{"formula": "BiCuP2Se6", "sg": "R-3, #148", "xc": "r²SCAN+rVV10", "net spin moment [μB per atom]": 0.00}
{"formula": "N2Zr3", "sg": "R-3c, #167", "xc": "anisotropic Eliashberg theory in r²SCAN", "r2SCAN superconducting critical temperature from the anisotropic Eliashberg equations with any spin–orbit coupling (SOC) correction applied [K]": 0.3}
{"formula": "B4CaTa", "sg": "P6/mmm, #191", "xc": "r2SCAN", "cell volume per atom [Å^3/atom]": 10.4}
{"formula": "Al2InN3", "sg": "Cmc21, #36", "xc": "r²SCAN with independent particles and HSE06's gap, at long wavelengths", "long-wavelength birefringence in the independent-particle approximation": 0.027, "n(0) (IPA)": 2.15}